{"compound": "Ca3SbBO3", "space_group": "P63/mmc, No. 194", "system": "vacant calcium site (Va_Ca), site 4f at 1/3 2/3 0.61", "method": "r2SCAN with HSE06 band edges", "remark": "further charges may be stable", "emission width at 300 K (electron capture at charge -1) [eV]": 0.44}
{"compound": "Ga7BN8", "space_group": "Cm, No. 8", "system": "chromium replacing gallium (Cr_Ga), site 4b at 0.34 0.24 0.17", "method": "HSE06", "emission width at 300 K (electron capture at charge +1) [eV]": 0.65}
{"compound": "ordered MgSe0.5S0.5", "space_group": "R-3m, No. 166", "system": "nitrogen replacing sulfur (N_S)", "method": "r2SCAN with HSE06 band edges", "remark": "further charges may be stable", "emission width at 300 K (electron capture at charge 0) [eV]": 0.49}
{"compound": "marcasite-type FeSe2", "space_group": "Pnnm", "system": "F on Se's site", "method": "r2SCAN with HSE06 band edges", "emission width at 300 K (hole capture at charge -1) [eV]": 0.25}